Simulation summary

| Formula | Case | Theory | Remark | Core-level Al 2p3/2 binding-energy shift (relative to Al bonded to 3 Cl in gaseous AlCl3) [eV] |
|---|---|---|---|---|
| dried amorphous SiO$_{2}$ surface with strained, exposed Si and a free OH density of 1.4 nm⁻² | Al atom (bonded to 3 Cl, and to O of the surface) of intact adsorbed AlCl3, coverage 0.69 per nm² | PBEsol ΔSCF on r2SCAN+rVV10 geometries | not checked against measurements; one small patch, and a learned potential made the glass; the surface is metastable, as it has a lower form; at best metastable, as a reacted form is lower | -1.84 |